Computed values

- RhCo3Pt(11-20) [R3m], 5.2 Å film: PBEsol electronic density of states near the Fermi level (within about 0.2 eV) 1.259 states/eV per atom, DOS spin polarization near EF -40.68 %, maximum site-projected spin moment 1.991 μB